Calculations on a wurtzite GaN(0001) capacitor with short-circuited Rh(111) electrodes (8 cation monolayers numbered in the direction of the polarization, single-domain state, abrupt contacts to face-centred cubic Rh strained onto the film) with r2SCAN+rVV10 (remark: not checked against measurements) yield a mean cation Bader charge in cation plane 1 of 1.60 e, a mean cation Bader charge in cation plane 2 of 1.62 e, a mean cation Bader charge in cation plane 3 of 1.62 e, a mean cation Bader charge in cation plane 4 of 1.62 e, a mean cation Bader charge in cation plane 5 of 1.62 e and a mean cation Bader charge in cation plane 6 of 1.62 e. Calculations on an MFM capacitor at V = 0 (film: Pca21 Hf0.5Zr0.5O2 (001), both electrodes: Mo (110)) (8 cation planes thick, ordered alloy, bcc Mo strained to fit the film, abrupt single-domain model, polarization counted from cubic fluorite, with 1/2 O removed for each outermost cation at its top interface, polarized toward the top interface, planes counted from the interface that the polarization points away from) with r2SCAN+rVV10 (remark: not checked against measurements) yield a mean cation Bader charge in cation plane 1 of 2.44 e, a mean cation Bader charge in cation plane 2 of 2.67 e, a mean cation Bader charge in cation plane 3 of 2.67 e, a mean cation Bader charge in cation plane 4 of 2.67 e, a mean cation Bader charge in cation plane 5 of 2.67 e and a mean cation Bader charge in cation plane 6 of 2.67 e. With r2SCAN+rVV10, we obtain for a shorted capacitor of monoclinic (P21/c) Hf0.5Zr0.5O2 (001) between Ti-ended TiN(111) electrodes (8 cation planes thick, ordered alloy, clamped to the polar phase's lattice, twofold axis a along the polar phase's long axis, rock-salt TiN strained to fit the film, abrupt single-domain model, planes counted from an interface, mean of both sides) (remark: not checked against measurements) a mean cation Bader charge in cation plane 1 of 1.98 e, a mean cation Bader charge in cation plane 2 of 2.65 e, a mean cation Bader charge in cation plane 3 of 2.66 e and a mean cation Bader charge in cation plane 4 of 2.66 e. Calculations on a wurtzite AlN(0001) capacitor with short-circuited Cu(001) electrodes (8 cation monolayers numbered in the direction of the polarization, single-domain state, abrupt contacts to face-centred cubic Cu strained onto the film) with r2SCAN+rVV10 (remark: not checked against measurements; the electrode is strained by up to 6.4%) yield a mean cation Bader charge in cation plane 1 of 2.41 e, a mean cation Bader charge in cation plane 2 of 2.41 e, a mean cation Bader charge in cation plane 3 of 2.41 e, a mean cation Bader charge in cation plane 4 of 2.41 e, a mean cation Bader charge in cation plane 5 of 2.41 e and a mean cation Bader charge in cation plane 6 of 2.41 e. Calculations on a shorted capacitor of polar (Pca21) Hf0.5Zr0.5O2 (001) between W(110) electrodes (10 cation planes thick, ordered alloy, bcc W strained to fit the film, abrupt single-domain model, polarization counted from cubic fluorite, planes counted from the interface that the polarization points away from) with r2SCAN+rVV10 (remark: not checked against measurements) yield a mean cation Bader charge in cation plane 1 of 2.44 e, a mean cation Bader charge in cation plane 2 of 2.67 e, a mean cation Bader charge in cation plane 3 of 2.67 e, a mean cation Bader charge in cation plane 4 of 2.67 e, a mean cation Bader charge in cation plane 5 of 2.67 e and a mean cation Bader charge in cation plane 6 of 2.67 e. With r2SCAN+rVV10, we obtain for a short-circuited capacitor of tetragonal P4mm BaTiO3(001) with Ir-terminated IrAl(001) electrodes (17-cation-layer film, BaO termination, CsCl-structured IrAl strained to the film lattice, abrupt monodomain model, polarization pointing from the first layer to the last) (remark: not checked against measurements; the electrode is strained by up to 6.2%) a mean cation Bader charge in cation plane 1 of 1.48 e, a mean cation Bader charge in cation plane 2 of 2.24 e, a mean cation Bader charge in cation plane 3 of 1.57 e, a mean cation Bader charge in cation plane 4 of 2.27 e, a mean cation Bader charge in cation plane 5 of 1.57 e and a mean cation Bader charge in cation plane 6 of 2.28 e. With r2SCAN+rVV10, we obtain for (0001)-oriented wurtzite Al0.67Sc0.33N between short-circuited titanium-terminated TiN(111) electrodes (8 cation planes thick, ordered alloy with zigzag chains of the rarer cation, rock-salt TiN strained to fit the film, abrupt single-domain model, with 1/3 N removed for each outermost cation at its top interface, polarized away from the top interface, planes counted from the interface that the polarization points away from) (remark: not checked against measurements; the electrode is strained by up to 5.6%) a mean cation Bader charge in cation plane 1 of 1.47 e, a mean cation Bader charge in cation plane 2 of 2.22 e, a mean cation Bader charge in cation plane 3 of 2.23 e, a mean cation Bader charge in cation plane 4 of 2.23 e, a mean cation Bader charge in cation plane 5 of 2.22 e and a mean cation Bader charge in cation plane 6 of 2.22 e. Calculations on a shorted W(110)/t-ZrO2(100) (P42/nmc)/W(110) capacitor (8 cation planes thick, clamped to the polar phase's lattice, pseudocubic indices, fourfold axis in the plane along the polar phase's long axis, bcc W strained to fit the film, abrupt single-domain model, planes counted from an interface, mean of both sides) with r2SCAN+rVV10 (remark: not checked against measurements) yield a mean cation Bader charge in cation plane 1 of 2.34 e, a mean cation Bader charge in cation plane 2 of 2.67 e, a mean cation Bader charge in cation plane 3 of 2.68 e and a mean cation Bader charge in cation plane 4 of 2.68 e. With r2SCAN+rVV10, we obtain for (0001)-oriented wurtzite Al0.75Y0.25N between short-circuited nitrogen-terminated TaN(111) electrodes (8 cation layers thick, ordered alloy with zigzag minority-cation chains, rocksalt TaN strained to match the film, abrupt interfaces, single domain, layers numbered from the interface the polarization points away from) (remark: not checked against measurements; the electrode is strained by up to 7.8%; an electrode reconstructed) a mean cation Bader charge in cation plane 1 of 2.31 e, a mean cation Bader charge in cation plane 2 of 2.27 e, a mean cation Bader charge in cation plane 3 of 2.27 e, a mean cation Bader charge in cation plane 4 of 2.28 e, a mean cation Bader charge in cation plane 5 of 2.28 e and a mean cation Bader charge in cation plane 6 of 2.28 e. Calculations on an orthorhombic (Pca2_1) Hf0.5Zr0.5O2(001) ferroelectric capacitor with V-terminated VN(111) electrodes at zero bias (8 cation planes thick, ordered alloy, rock-salt VN strained to fit the film, abrupt single-domain model, polarization counted from cubic fluorite, planes counted from the interface that the polarization points away from) with r2SCAN+rVV10 (remark: not checked against measurements) yield a mean cation Bader charge in cation plane 1 of 2.35 e, a mean cation Bader charge in cation plane 2 of 2.67 e, a mean cation Bader charge in cation plane 3 of 2.67 e, a mean cation Bader charge in cation plane 4 of 2.67 e, a mean cation Bader charge in cation plane 5 of 2.67 e and a mean cation Bader charge in cation plane 6 of 2.67 e. With r2SCAN+rVV10, we obtain for a shorted capacitor of polar (Pca21) Hf0.5Zr0.5O2 (001) between Co-ended CoSi2(001) electrodes (8 cation planes thick, ordered alloy, fluorite-type CoSi2 strained to fit the film, abrupt single-domain model, polarization counted from cubic fluorite, polarized from bottom to top, with one O moved from the film's outermost layer into the electrode at the top interface, one per 53 Å², neutral cell, planes counted from the interface that the polarization points away from) (remark: not checked against measurements; the electrode is strained by up to 5.1%) a mean cation Bader charge in cation plane 1 of 2.61 e, a mean cation Bader charge in cation plane 2 of 2.67 e, a mean cation Bader charge in cation plane 3 of 2.67 e, a mean cation Bader charge in cation plane 4 of 2.67 e, a mean cation Bader charge in cation plane 5 of 2.67 e and a mean cation Bader charge in cation plane 6 of 2.67 e. Calculations on an orthorhombic (Pca2_1) ZrO2(001) ferroelectric capacitor with N-terminated VN(111) electrodes at zero bias (8 cation layers thick, rock-salt VN strained to match the film, abrupt interfaces, single domain, polarization referenced to cubic fluorite, layers numbered from the interface the polarization points away from) with r2SCAN+rVV10 (remark: not checked against measurements; the electrode is strained by up to 5.0%; an electrode reconstructed) yield a mean cation Bader charge in cation plane 1 of 2.63 e, a mean cation Bader charge in cation plane 2 of 2.68 e, a mean cation Bader charge in cation plane 3 of 2.68 e, a mean cation Bader charge in cation plane 4 of 2.68 e, a mean cation Bader charge in cation plane 5 of 2.68 e and a mean cation Bader charge in cation plane 6 of 2.68 e. With r2SCAN+rVV10, we obtain for a tetragonal P4mm KNbO3(001) ferroelectric capacitor with Al(001) electrodes under short-circuit boundary conditions (17 cation planes thick, ending in NbO2, fcc Al strained to fit the film, abrupt single-domain model, planes counted from the interface that the polarization points away from) (remark: not checked against measurements) a mean cation Bader charge in cation plane 1 of 2.43 e, a mean cation Bader charge in cation plane 2 of 0.83 e, a mean cation Bader charge in cation plane 3 of 2.79 e, a mean cation Bader charge in cation plane 4 of 0.83 e, a mean cation Bader charge in cation plane 5 of 2.83 e and a mean cation Bader charge in cation plane 6 of 0.83 e. With r2SCAN+rVV10, we obtain for a shorted PbTiO3 FeCAP (P4mm phase, (001) orientation) with IrO2-terminated SrIrO3(001) on both sides (17 cation planes thick, ending in PbO, cubic perovskite SrIrO3 strained to fit the film, abrupt single-domain model, planes counted from the interface that the polarization points away from) (remark: not checked against measurements) a mean cation Bader charge in cation plane 1 of 1.44 e, a mean cation Bader charge in cation plane 2 of 2.30 e, a mean cation Bader charge in cation plane 3 of 1.43 e, a mean cation Bader charge in cation plane 4 of 2.30 e, a mean cation Bader charge in cation plane 5 of 1.43 e and a mean cation Bader charge in cation plane 6 of 2.30 e. Calculations on a tetragonal P4mm PbTiO3(001) ferroelectric capacitor with Pt(001) electrodes under short-circuit boundary conditions (17 cation planes thick, ending in PbO, fcc Pt strained to fit the film, abrupt single-domain model, planes counted from the interface that the polarization points away from) with r2SCAN+rVV10 (remark: not checked against measurements) yield a mean cation Bader charge in cation plane 1 of 1.43 e, a mean cation Bader charge in cation plane 2 of 2.29 e, a mean cation Bader charge in cation plane 3 of 1.43 e, a mean cation Bader charge in cation plane 4 of 2.29 e, a mean cation Bader charge in cation plane 5 of 1.43 e and a mean cation Bader charge in cation plane 6 of 2.29 e. With r2SCAN+rVV10, we obtain for a tetragonal P4mm BaTiO3(001) ferroelectric capacitor with Pt(001) electrodes under short-circuit boundary conditions (16 cation planes thick, ending in TiO2 below and BaO above, fcc Pt strained to fit the film, abrupt single-domain model, polarized toward the top interface, planes counted from the interface that the polarization points away from) (remark: not checked against measurements) a mean cation Bader charge in cation plane 1 of 2.19 e, a mean cation Bader charge in cation plane 2 of 1.57 e, a mean cation Bader charge in cation plane 3 of 2.28 e, a mean cation Bader charge in cation plane 4 of 1.56 e, a mean cation Bader charge in cation plane 5 of 2.28 e and a mean cation Bader charge in cation plane 6 of 1.56 e. With r2SCAN+rVV10, we obtain for an orthorhombic (Pca2_1) ZrO2(001) ferroelectric capacitor with N-terminated WN(0001) electrodes at zero bias (8 cation layers thick, NiAs-type WN strained to match the film, single domain with abrupt interfaces, polarization relative to cubic fluorite, layers numbered along the polarization direction) (remark: not checked against measurements; the electrode is strained by up to 6.8%; an electrode reconstructed) a mean cation Bader charge in cation plane 1 of 2.65 e, a mean cation Bader charge in cation plane 2 of 2.67 e, a mean cation Bader charge in cation plane 3 of 2.67 e, a mean cation Bader charge in cation plane 4 of 2.67 e, a mean cation Bader charge in cation plane 5 of 2.68 e and a mean cation Bader charge in cation plane 6 of 2.68 e. With r2SCAN+rVV10, we obtain for a short-circuited capacitor of tetragonal P4mm PbTiO3(001) with Ir-terminated IrAl(001) electrodes (17-cation-layer film, TiO2 termination, CsCl-structured IrAl strained to the film lattice, abrupt monodomain model, polarization pointing from the first layer to the last) (remark: not checked against measurements; the electrode is strained by up to 8.3%) a mean cation Bader charge in cation plane 1 of 2.22 e, a mean cation Bader charge in cation plane 2 of 1.44 e, a mean cation Bader charge in cation plane 3 of 2.30 e, a mean cation Bader charge in cation plane 4 of 1.43 e, a mean cation Bader charge in cation plane 5 of 2.30 e and a mean cation Bader charge in cation plane 6 of 1.43 e. Calculations on a wurtzite Al0.67Sc0.33N(0001) capacitor with short-circuited Mo(110) electrodes (8 cation planes thick, ordered alloy with zigzag chains of the rarer cation, bcc Mo strained to fit the film, abrupt single-domain model, with 1 N added for each outermost cation at its top interface, polarized away from the top interface, planes counted from the interface that the polarization points away from) with r2SCAN+rVV10 (remark: not checked against measurements; an electrode reconstructed) yield a mean cation Bader charge in cation plane 1 of 2.23 e, a mean cation Bader charge in cation plane 2 of 2.23 e, a mean cation Bader charge in cation plane 3 of 2.22 e, a mean cation Bader charge in cation plane 4 of 2.22 e, a mean cation Bader charge in cation plane 5 of 2.23 e and a mean cation Bader charge in cation plane 6 of 2.22 e. With r2SCAN+rVV10, we obtain for a short-circuited metal-insulator-metal stack of hexagonal wurtzite AlN(0001) with SrO-terminated SrRuO3(001) on both sides (8 cation planes thick, cubic perovskite SrRuO3 strained to fit the film, abrupt single-domain model, planes counted from the interface that the polarization points away from) (remark: not checked against measurements; an electrode reconstructed) a mean cation Bader charge in cation plane 1 of 2.38 e, a mean cation Bader charge in cation plane 2 of 2.40 e, a mean cation Bader charge in cation plane 3 of 2.40 e, a mean cation Bader charge in cation plane 4 of 2.40 e, a mean cation Bader charge in cation plane 5 of 2.40 e and a mean cation Bader charge in cation plane 6 of 2.40 e. Calculations on a shorted capacitor of wurtzite Al0.75Sc0.25N (0001) between Zr-ended ZrN(111) electrodes (8 cation planes thick, ordered alloy with zigzag chains of the rarer cation, rock-salt ZrN strained to fit the film, abrupt single-domain model, planes counted from the interface that the polarization points away from) with r2SCAN+rVV10 (remark: not checked against measurements) yield a mean cation Bader charge in cation plane 1 of 2.20 e, a mean cation Bader charge in cation plane 2 of 2.26 e, a mean cation Bader charge in cation plane 3 of 2.26 e, a mean cation Bader charge in cation plane 4 of 2.27 e, a mean cation Bader charge in cation plane 5 of 2.27 e and a mean cation Bader charge in cation plane 6 of 2.27 e. Calculations on a wurtzite Al0.67Sc0.33N(0001) capacitor with short-circuited Pt(111) electrodes (8 cation planes thick, ordered alloy with zigzag chains of the rarer cation, at -1% biaxial strain, fcc Pt strained to fit the film, abrupt single-domain model, planes counted from the interface that the polarization points away from) with r2SCAN+rVV10 (remark: not checked against measurements) yield a mean cation Bader charge in cation plane 1 of 2.23 e, a mean cation Bader charge in cation plane 2 of 2.22 e, a mean cation Bader charge in cation plane 3 of 2.22 e, a mean cation Bader charge in cation plane 4 of 2.23 e, a mean cation Bader charge in cation plane 5 of 2.23 e and a mean cation Bader charge in cation plane 6 of 2.23 e. Calculations on a shorted capacitor of wurtzite Al0.67Sc0.33N (0001) between Ti-ended TiB2(0001) electrodes (8 cation planes thick, ordered alloy with zigzag chains of the rarer cation, AlB2-type TiB2 strained to fit the film, abrupt single-domain model, planes counted from the interface that the polarization points away from) with r2SCAN+rVV10 (remark: not checked against measurements; the electrode is strained by up to 6.8%) yield a mean cation Bader charge in cation plane 1 of 2.14 e, a mean cation Bader charge in cation plane 2 of 2.22 e, a mean cation Bader charge in cation plane 3 of 2.23 e, a mean cation Bader charge in cation plane 4 of 2.23 e, a mean cation Bader charge in cation plane 5 of 2.23 e and a mean cation Bader charge in cation plane 6 of 2.23 e. Calculations on a shorted capacitor of wurtzite Al0.67Sc0.33N (0001) on Ti-ended TiN(111) and under Ru(0001) (8 cation planes thick, ordered alloy with zigzag chains of the rarer cation, rock-salt TiN and hcp Ru strained to fit the film, abrupt single-domain model, polarized toward the top interface, planes counted from the interface that the polarization points away from) with r2SCAN+rVV10 (remark: not checked against measurements; the bottom electrode is strained by up to 5.6%) yield a mean cation Bader charge in cation plane 1 of 2.15 e, a mean cation Bader charge in cation plane 2 of 2.23 e, a mean cation Bader charge in cation plane 3 of 2.23 e, a mean cation Bader charge in cation plane 4 of 2.22 e, a mean cation Bader charge in cation plane 5 of 2.23 e and a mean cation Bader charge in cation plane 6 of 2.23 e.